Calculated properties

CCSD(T)//ωB97X-D3(BJ) run on dissociative electron capture by gaseous ZrCl4(OH2) to form the ZrCl4⁻ anion and neutral H2O (remark: not checked against measurements) finished: Eth (thermochemical, 0 K) = -0.95 eV
DFT-HSE06 run on V_O–N pair near the Al2O3/GaN(0001) heterointerface, 1.1 Å into the amorphous Al2O3 from interface 2, the N face, (000-1), of GaN against Al2O3 (remark: one site in one model; the defect moves or rebonds away from this site; not checked against measurements) finished: reaction energy ΔE of passivation by atom exchange with N2 molecules, for a Fermi level in the middle of the GaN band gap (ΔE < 0 if exothermic) = -1.06 eV, ΔEr of passivation by NH3 releasing 3/2 H2 (ΔEr < 0 exothermic), EF = midgap of GaN = 0.05 eV
RPBE on rescaled r²SCAN geometries run on PdSi in Pnma, free-standing 0.86 nm thick (010) film, 5 atomic layers (remark: not checked against measurements) finished: formation energy per atom relative to the parent bulk crystal at 0 K = 0.250 eV per atom, excess energy per unit nominal surface area at 0 K = 1.14 J m⁻²
DFT-r2SCAN run on Co in place of Al at the Σ11 (113)[1-10] symmetric tilt boundary of an L1_2 Al3Sc bicrystal, substituting on the most open Al site, one solute atom per 1.11 nm² (remark: not checked against measurements) finished: segregation energy E_seg (zero: solute substituting in bulk Al3Sc, negative: bound) = 0.14 eV
DFT-r2SCAN run on Co at the Cu(111)/α-Al2O3(0001) coincidence interface with O-terminated α-Al2O3, substituting on the most open Cu site, one solute atom per 0.72 nm², matched at 13:4 surface cells, rotated by 13.9°, Al2O3 strained by -4.2% and -4.2% (remark: not checked against measurements; an idealized interface, with no sites tried inside the Al2O3; the host has moments that may be an artifact) finished: solute segregation energy, referenced to a substitutional site in bulk Cu (negative values favour segregation) = 0.00 eV
DFT-r2SCAN run on 3C-SiC in F-43m, Mo migration by the interstitial mechanism, path: the lowest for long-range travel, charge 0 (remark: not checked against measurements) finished: diffusion energy barrier = 2.39 eV, migration volume ΔVm = ∂Em/∂P = 0.8 Å3, dE_m/dε for in-plane biaxial strain, (001) plane (ε > 0 in tension, min. over orientations) = -26 meV/%, biaxial strain sensitivity of the activation energy for migration, (001) plane, tension positive, signed maximum over orientations = 7 meV/%, (∂Em/∂ε)_min over orientations, uniaxial stress along [110], tension positive = -77 meV/%, highest change in migration barrier per unit tensile strain over all orientations, uniaxial stress along [110] = 49 meV/%
harmonic transition-state theory on optB88-vdW//rev-vdW-DF2 run on RhCl(PF3)2* dissociation to Rh(PF3)2* + Cl* on Zn/Rh(111) with 15.9 Zn atoms/nm², 1.57 nm² cell (remark: the same calculation in rev-vdW-DF2 missed its lab check on clean surfaces' barriers; it may split as it lands; may be too fast, as any rise to the separated fragments isn't counted) finished: log10 of the rate constant of the forward reaction in s⁻¹ at 200 °C = 11.6, log10 of the rate constant of the forward reaction in s⁻¹ at 300 °C = 11.8, log10 of the rate constant of the forward reaction in s⁻¹ at 400 °C = 11.9
HSE06 ΔSCF on r²SCAN geometries run on amorphous 5:1:6 indium-gallium-zinc oxide, Zn atom (with a share of the trapped electrons; neighbours O at 1.93, 2.02 and 2.14 Å; nearest metal Zn at 2.36 Å; 4.3 Å from the defect) at interstitial H (charge -1; as a hydroxyl; nearest metals Zn at 2.3 Å, In at 2.5 Å, Ga at 2.8 Å, In at 3.0 Å and Zn at 3.2 Å) (remark: not checked against measurements; a learned potential made the glass; it may ionize in a larger cell; metals trap two of the electrons, and in HSE06 such forms are almost never as stable as charge +1; includes a lasting rearrangement of the glass; without the cell's charged background, about 0.2 eV higher per unit of positive charge) finished: Zn 2p core-level shift (CLS) from the mean Zn binding energy in the pristine film = -0.30 eV
DFT-r2SCAN run on rutile GeO2, migration of the tungsten interstitial, path: the lowest for long-range travel along one line, charge +3 (remark: not checked against measurements) finished: diffusion energy barrier = 2.46 eV
PW6B95-D3(BJ) on a saddle from the learned potential OrbMol-v2 run on gas-phase reaction Cu(dmap)2 + H → Cu(CH3N(CH3)CH2CH(CH2)O)(dmap) + H2, dmap: 1-dimethylamino-2-propoxide (remark: not checked against measurements; DFT didn't confirm this saddle) finished: saddle-point electronic energy on the singlet PES relative to the reactant asymptote = 152.3 kJ/mol
r²SCAN+rVV10 run on Nb2O5 glass, reaction Nb-O + H2S → Nb-SH + H-O of one molecule with one Nb-O bond, at one 2.01 Å bond picked for a low transition state, with the attacked Nb bonded to 5 O, and the leaving O to 2 Nb at an angle of 151° to the bond, at the transition state (remark: a learned potential made the glass; other bonds change too; the attacked bond doesn't fully break) finished: Bader charge on the attacked Nb atom = 2.81 e, AIM charge on the departing oxygen atom = -1.13 e, Bader charge of the sulfur from the molecule = -0.32 e, net atomic charge of the transferred H from Bader analysis = 0.37 e
PBEsol on HSE06 geometries run on hexagonal La2O3 in P-3m1, Si on La's site, charge 0, spin 1/2, about Cs symmetry, nucleus: La with 7 O at 2.37 to 2.84 Å, 3.92 Å from the atom with the most spin (remark: this charge is never the stable one; probably depends on the cell's size) finished: site spin magnetisation (Voronoi-cell integration) = 0.050 electrons
DFT-HSE06 run on wurtzite GaN, (Ge_Ga–Mn_Ga) defect complex, in its lowest form at each charge (remark: not checked against measurements) finished: hydrostatic strain-induced shift in formation energy for charge state q = 0 at ΔV/V = -1.5% = 53 meV, hydrostatic strain-induced shift in formation energy for charge state q = 0 at ΔV/V = +1.5% = -53 meV, ΔE_form (-2% biaxial strain, (001) plane, q = 0) = 110 meV, ΔE_form (+2% biaxial strain, (001) plane, q = 0) = -135 meV, E_form(ε = -1%) − E_form(ε = 0), uniaxial σ ∥ [100], q = 0, lowest-energy orientation = 16 meV, E_form(ε = +1%) − E_form(ε = 0), uniaxial σ ∥ [100], q = 0, lowest-energy orientation = -30 meV
r²SCAN+rVV10 run on α-cristobalite SiO2(101) slab with 4.9 single Si–OH groups per square nanometer of surface, reaction Sn-O-H* + Zr(NMe2)4 → Sn-O-Zr(NMe2)3* + HNMe2 (next cycle's ligand exchange; following O-H* + SnCl4 → O-SnCl3* + HCl and then O-SnCl3* + H2O → O-SnCl2(OH)* + HCl and then O-SnCl2(OH)* + H2O → O-SnCl(OH)2* + HCl and then O-SnCl(OH)2* + H2O → O-Sn(OH)3* + HCl; the grafted Sn is bonded to one O and one OH of the surface), 1.63 nm² cell (remark: the starting surface has a lower form) finished: ZPE correction to the pre-reaction adsorption energy = 0.01 eV, zero-point contribution to the reaction energy, with reactants and products each at infinite separation = 0.03 eV
RPBE on r²SCAN geometries run on cubic MgO in Fm-3m, PKA on the O sublattice, bonded to 6 Mg, 184-atom cell at 0 K, kicked about 3° off [211], 33° from pointing at a bonded neighbour, on a line that passes 1.1 Å from the Mg atom 1.8 Å ahead, one trajectory after a recoil of 42.8 eV (remark: not checked against measurements) finished: highest potential energy of any trajectory frame, referenced to the ideal crystal = 33.50 eV
r²SCAN ΔSCF on r²SCAN+rVV10 geometries run on fluorinated (001) surface of monoclinic HfO2 with a bridging F coverage of 7.6 nm⁻², F atom (bonded to Mo, and to Hf of the surface; one of 3 alike) of intact adsorbed MoF6, coverage 0.95 per nm² (remark: not checked against measurements; one of several forms of this termination; the surface is metastable, as it has a lower form; partly dissociated, with a bond stretched by over 18%; at best metastable, as a reacted form is lower) finished: F 1s XPS chemical shift referenced to the F atom bonded to Mo in the free MoF6 molecule = -2.08 eV, initial-state component of the F 1s binding energy shift with respect to F bound to Mo in gaseous MoF6 = -0.99 eV, screening contribution to the F 1s binding energy shift with respect to F bound to Mo in gaseous MoF6 = -1.09 eV
optB88-vdW//rev-vdW-DF2 run on reaction Al(CH3CH(CH2)CH3)3Cl* + NiCl* → Al(CH3CH(CH2)CH3)2Cl* + Ni(CH3CH(CH2)CH3)Cl* on Al-terminated NiAl(100) (remark: this method puts whole depositions too far uphill) finished: reaction energy for separately adsorbed reactants and products = -0.80 eV
harmonic transition-state theory on r²SCAN+rVV10//rev-vdW-DF2 run on reaction H2* → 2 H* on Al-terminated Al3Ta(110) precovered with 21.5 H per nm², 1.4 nm² cell (remark: the same calculation in rev-vdW-DF2 missed its lab check on clean surfaces' barriers; the layer rearranges into a higher form than its reference, and a lower one may exist; the barrier may be too high, as the path starts above the reactants' lowest state; the layer is metastable; the products may have a lower form, or attract) finished: log10(k_rev/s⁻¹) at 300 °C, per site at unit coverages = 7.2
binary-encounter-Bethe (BEB) theory on Hartree-Fock orbitals with an ωB97M-V threshold run on gaseous FeBr2(CO)4, name: dibromotetracarbonyliron (remark: not checked against measurements) finished: kiz (Maxwellian, Te = 2 eV) = 5.7e-16 m³/s, kiz (Maxwellian, Te = 3 eV) = 4.4e-15 m³/s, kiz (Maxwellian, Te = 5 eV) = 2.7e-14 m³/s, kiz (Maxwellian, Te = 10 eV) = 1.4e-13 m³/s
r²SCAN-D4//ωB97X-D3(BJ) run on gas-phase ligand exchange TaCp(CO)4 + AlH3 → TaH(CO)4 + AlH2Cp (remark: not checked against measurements) finished: ΔrH(298 K) = 217.0 kJ/mol
PBEsol ΔSCF on r²SCAN geometries run on HfZrO4 in Pc, (Sc_Hf–Sr_Hf) defect complex, polar orthorhombic phase, Hf and Zr in alternate (001) planes, charge -1, atom: O with 1 O at 1.49 Å, 1 Sc at 2.12 Å, 1 Zr at 2.16 Å and 1 Sr at 2.53 Å, 2.1 Å from the defect (remark: such values missed their lab check; less sure, as charge may have moved towards the hole) finished: O 1s core-level shift relative to the same site in the perfect crystal = 2.60 eV, O 1s XPS chemical shift vs. the mean of all oxygen sites in the defect-free crystal = 2.37 eV
r²SCAN-D4/SMD//B3LYP-D4 run on reaction in water in which the ClO⁻ anion oxidizes the Ge–H bond of the Ge cluster model Ge(GeH3)3-H, 3 further explicit waters, etchant at 1 mol/L, one-step oxidation (remark: this method missed its lab check; the change with temperature is unreliable; B3LYP-D4 and ωB97M-V disagree, so the saddle may be misplaced; only the oxidant's O transfer was searched, and its Cl transfer may be much faster; ωB97M-V's barriers for Ge and SiGe are far above those from measured etch rates) finished: log10(k_Eyring/s⁻¹) per bond at 80 °C with 1 mol/L etchant = 2.9
r²SCAN+rVV10 run on a 2-atom Co cluster on bare C54-TiSi2(001), lowest form found, including any reaction with the surface (remark: may include a change of the surface itself; it reacts with the surface, and a lower structure may well be missing; the thin slab distorts; the surface is metastable, as it has a lower form) finished: minimum Co–Co distance within the cluster = 2.36 Å, minimum distance to surface Si atoms = 2.14 Å, net Bader charge of the cluster = -1.86 e, total Hirshfeld spin moment of the cluster = 1.5 Bohr magnetons, adhesion energy relative to the free cluster frozen in its supported geometry (positive = bound) = 8.73 eV
transition-state theory on r²SCAN+rVV10 run on hydroxylated monoclinic ZrO2(-111), with 4.5 bridging OH per nm², reaction O-H* + Ta(NMe2)5 → O-Ta(NMe2)4* + HNMe2 (first ligand exchange), 1.33 nm² cell (remark: this method missed its lab check on barriers) finished: base-10 log of the elementary-step rate constant, in s⁻¹, from the adsorbed initial state at 100 °C = 10.6, base-10 log of the elementary-step rate constant, in s⁻¹, from the adsorbed initial state at 200 °C = 11.0, base-10 log of the elementary-step rate constant, in s⁻¹, from the adsorbed initial state at 300 °C = 11.3, base-10 log of the elementary-step rate constant, in s⁻¹, from the adsorbed initial state at 400 °C = 11.5
HISS run on tetragonal SrTiO3 in I4/mcm, Os_Ti, net spin 0 μB at charge +4 and 1 μB at charge +3 (remark: an unsure charge correction; depends on the cell's size; may include a distortion of the host itself; such values missed their lab check) finished: PL band width W(0 K) for electron capture by the +4 state = 0.55 eV
HSE06 on r²SCAN geometries run on gallium zinc oxide (amorphous, 2 Ga per 1 Zn), Ga atom (bonded to 4 O; 3.92 Å from the defect) at an O vacancy (charge 0; the missing O was bonded to 2 Ga and 1 Zn; nearest metals Ga at 1.5 Å, Ga at 1.6 Å, Zn at 2.4 Å, Zn at 3.1 Å and Ga at 3.2 Å) (remark: such values missed their lab check; a learned potential made the glass) finished: NQCC C_Q for Ga-71 = -14.9 MHz
DFT-r2SCAN run on zinc-blende SiGe in F-43m, B on Ge's site next to a vacancy of Ge, an ordered alloy, net spin 0 μB at charge -1 and 1 μB at charge -2, in a metastable form at charge -1 (remark: the same atoms are lower as another defect; the spin is unsure; the pair isn't bound at some charges; such values missed their lab check) finished: PL band width W(0 K) for electron capture by the -1 state = 0.10 eV, luminescence band width at 0 K for capture of a hole by the defect with charge -2 = 0.09 eV
DFT-r2SCAN run on gallium zinc oxide (amorphous, 5 Ga per 1 Zn), O atom (bonded to 3 Ga; 3.49 Å from the defect) at interstitial H (charge -1; as a hydroxyl; nearest metals Ga at 2.3 Å, Ga at 2.4 Å, Ga at 2.6 Å, Zn at 2.7 Å and Ga at 3.1 Å) (remark: such values missed their lab check; a learned potential made the glass; metals trap two of the electrons) finished: nuclear quadrupole coupling constant C_Q of ¹⁷O = 5.06 MHz, quadrupolar asymmetry = 0.18
r²SCAN+rVV10 run on (1-102)-oriented α-Al2O3 with 1.6 HBr/nm² adsorbed on a previously adsorbate-free surface, removal of one surface atom as H2O(g), 1.22 nm² cell (remark: not checked against measurements; an upper bound) finished: ΔE_rem (minimum over sites found, any ligands supplied by the surface) = 3.00 eV
r²SCAN+rVV10 run on initially bare Ag(111), after adsorbing 4.6 O per nm², 0.86 nm² cell (remark: a rebuilt layer, which a real surface needn't reach; from a provisional projection) finished: ⟨ICOHP⟩ of intact Ag–Ag back bonds, before modification, surface Ag sites taking up 1 added O = -0.62 eV, average back-bond ICOHP to Ag after surface modification (unbroken bonds, surface Ag with 1 added O) = -0.59 eV
RPBE//r²SCAN+rVV10 run on Ge(110) with a monolayer of H (one on each outermost Ge atom), etch step (*Ge)(*GeH)2GeCl + H2O(g) → (*Ge)(*GeH)GeCl(OH) + *GeH2 (H2O breaking the Ge-Ge chain bond), 1.36 nm² cell (remark: r2SCAN+rVV10 missed its lab check on barriers) finished: activation barrier relative to the adsorbed reactants = 2.80 eV, TS energy relative to isolated reactants = 2.76 eV, reverse activation energy = 0.91 eV
DFT-r2SCAN run on indium zinc oxide (amorphous, 2 In per 1 Zn), O atom (bonded to 3 In and 1 Zn; 3.63 Å from the defect) at an O vacancy (charge 0; the missing O was bonded to 1 In and 2 Zn; nearest metals Zn at 1.7 Å, In at 1.8 Å, Zn at 2.4 Å, In at 3.5 Å and In at 3.5 Å) (remark: not checked against measurements; a learned potential made the glass; includes a lasting rearrangement of the glass; with the core hole its sign may differ) finished: initial-state contribution to the O 1s binding energy shift from the average over O atoms in the defect-free film = 0.41 eV, O 1s BE shift (initial state only, same atom, defective minus pristine) = 0.03 eV